* an O vacancy with added NH near the interface of amorphous SiO2 on amorphous InGaZnO4 (model 2), 0.5 Å into the amorphous InGaZnO4 from interface 1: HISS (remark: one site in one model; a metastable level in HSE06; the glass itself may hold the carrier; the passivant doesn't stay bonded at the defect; includes a wider rearrangement of the stack; the same calculation in HSE06 missed its lab check) transition level above valence band of amorphous InGaZnO4 (+2/+1) 0.51 eV
* surface reaction CH3CHCH* → CH2CHCH* + H* on the Si-terminated IrSi(011) surface (axes b < a < c): harmonic transition-state theory on r2SCAN+rVV10//rev-vdW-DF2 (remark: the same calculation in rev-vdW-DF2 missed its lab check on barriers) log10 of the forward rate constant in s⁻¹ (200 °C) 3.4, log10 of the forward rate constant in s⁻¹ (300 °C) 5.1, log10 of the forward rate constant in s⁻¹ (400 °C) 6.4, log10 of the backward rate constant in s⁻¹ (300 °C, per site at unit coverages) 1.6
* gaseous WOF4⁺, doublet, cation of: tetrafluorooxotungsten: ωB97X-D3(BJ) zero-point energy 0.340 eV, lowest harmonic wavenumber 112 cm-1, highest harmonic wavenumber 834 cm-1
* perovskite CaTiO3, (001) film clamped to the lattice of LaNiO3, space group P21/m: r2SCAN+rVV10 (remark: not checked against measurements) effective coordination number of Ti 6, largest displacement of Ti from its ideal site 0.00 Å, largest displacement of O from its ideal site 0.44 Å
* InGaZnO4 with an amorphous structure, In atom (bonded to 6 O; 2.91 Å from the defect) at interstitial H (charge -1; as a hydroxyl; nearest metals Ga at 2.5 Å, In at 2.7 Å, In at 2.9 Å, In at 2.9 Å and Zn at 3.0 Å): HSE06 on r2SCAN geometries (remark: such values missed their lab check, which had only other elements; a learned potential made the glass; it may ionize in a larger cell; metals trap two of the electrons, and in HSE06 such forms are almost never as stable as charge +1; includes a lasting rearrangement of the glass) quadrupole coupling C_Q of ¹¹⁵In 320 MHz
* aqueous-phase scission of the silicon–oxygen bond in Si(OH)2F-OSiH3 (a molecular model for SiO2) by the HF2⁻ ion, with 3 extra explicit water molecules and 1 M etchant, via an associative route: ωB97M-V/SMD//B3LYP-D4 (remark: this method missed its lab check) Gibbs energy barrier at 25 °C (largest rise from the reactants or any minimum reached first) 36.9 kJ/mol, log10 of the Eyring rate per bond in s⁻¹ (25 °C, 1 mol/L of etchant) 6.3, log10 of the second-order Eyring rate constant per bond in L mol⁻¹ s⁻¹ (25 °C, dilute limit) 6.3
* single Mo atom adsorbed on Ru(0001): r2SCAN+rVV10 distance to the nearest Ru atom (at its lowest site) 2.33 Å, height above the clean surface's outermost atom (at its lowest site) 1.72 Å, Bader charge (at its lowest site) 0.51 e, magnitude of its Hirshfeld spin moment (at its lowest site) 0.00 μB, energy in the hcp hollow less that in the fcc hollow -0.511 eV
* SiCl3F adsorbed on Si-terminated NbSi2(10-12): r2SCAN+rVV10//rev-vdW-DF2 (remark: the same calculation in rev-vdW-DF2 missed its lab check on binding energies) harmonic free energy of adsorption at 10 Pa (200 °C) 0.81 eV, harmonic free energy of adsorption at 10 Pa (300 °C) 1.05 eV, harmonic free energy of adsorption at 10 Pa (400 °C) 1.29 eV
* wurtzite ZnO, complex formed by nitrogen replacing oxygen and sulfur replacing oxygen, charge -1, atom: S with 4 Zn at 2.22 to 2.27 Å, part of the defect: r2SCAN meta-GGA Bader charge of S (ground state) -0.99 e
* gas-phase dissociation Te(OH)(OiPr) → Te(OH) + OiPr: ωB97M-V//ωB97X-D3(BJ) (remark: not checked against measurements) bond dissociation energy at 0 K 2.40 eV
* threefold-coordinated As with a dangling bond (bonded to three Ga) near the HfO2/GaAs(110) interface, 1.3 Å into the GaAs from interface 1, the upper (110) face of GaAs against HfO2, total charge 0, reaction: As• + H2 → As-H + H: r2SCAN meta-GGA (remark: one path at one site in one model; the released atom ends up bonded, not free; an end point may not be fully relaxed; not checked against measurements) energy of the transition state relative to the neutral passivated site alone and a free H atom -0.87 eV, energy of the final state relative to the neutral passivated site alone and a free H atom -0.88 eV
* an O vacancy near the interface of amorphous HfO2 on amorphous InGaZn4O7, 4.0 Å into the amorphous InGaZn4O7 from interface 1, at a site bonded to 1 In + 3 Zn: r2SCAN meta-GGA (remark: one site in one model; a metastable level in HSE06; the glass itself may hold the carrier; not converged with the cell's size; the same calculation in HSE06 missed its lab check) transition level above valence band of amorphous InGaZn4O7 (+1/0) 1.16 eV